Simulation summary

GaZn3Y3La (R3m, No. 160) by rVV10 (remark: doubtful: it includes the strain energy of another functional's geometry) → energy relative to the composition-weighted average of La4Zn3Ga and Y4Zn3Ga in their R-3m forms 19.43 meV per atom
GaZn3Y2La2 (R3m, No. 160) by r²SCAN-L (remark: doubtful: it includes the strain energy of another functional's geometry) → energy relative to the composition-weighted average of La4Zn3Ga and Y4Zn3Ga in their R-3m forms 20.97 meV per atom